DFT results

monoclinic AgFe₂GaTe₄ (C2)
functional: PET-OMat-S (machine-learned potential)
ΔE relative to the I4̄2m configuration: 3.440 meV/atom

Pb4MgS2Se3 (R-3m)
functional: PBEsol
remark: without LO-TO splitting
highest phonon wavenumber at q = 0 (without LO–TO splitting): 248 1/cm

rhombohedral CrBiTe₂ (R3̄m), P = 1.5 GPa
functional: PBEsol
relative volume change: -3.372 %

MgVBr6 (R-3)
functional: PBEsol
N(E) within ~0.2 eV of E_F: 0.616 states/eV per atom
near-E_F spin polarization: 99.99 %
maximum site-projected spin moment: 1.205 μ_B

tetragonal Ti₂TaNbCo₁₂ (P4/mmm), +0.8% uniaxial strain parallel to [100]
functional: r2SCAN
mean atomic volume: 11 Å3/atom

monoclinic Ti₂V₄MoWGe₄ (Cm)
functional: MACE-MPA-0 (machine-learned potential)
mean atomic volume: 15 Å3/atom

trigonal LiCrTe₂ (P3̄m1)
functional: PBEsol
ΔE_f: -0.5 eV/atom

AgCd2AlTe4 (I-42m)
functional: PBE0
calculated direct band gap: 2.363 eV

tetragonal Zr₂WSi₂ (P4/mbm)
functional: MACE-MPA-0 (machine-learned potential)
elastic constant C44: 139.4 GPa
Voigt-Reuss-Hill Poisson ratio ν_VRH: 0.259
longitudinal sound velocity v_l (polycrystalline): 6.093 km s⁻¹
polycrystalline shear wave velocity: 3.475 km s⁻¹
Debye temperature Θ_D from the average sound velocity: 448.4 K

orthorhombic SrPbPBr (Pmm2)
functional: LDA
ΔE_f: -0.8 eV/atom

tetragonal CO₂ (P4₂/mnm), P = 2 GPa
functional: HSE06+D3
remark: doubtful: two programs disagree under rVV10
relative volume change: -15.17 %

monoclinic TiPtO₄ (P2/m)
functional: LDA
remark: doubtful: it includes the strain energy of another functional's geometry
energy difference ΔE with respect to the Imm2 phase: -11.37 meV/atom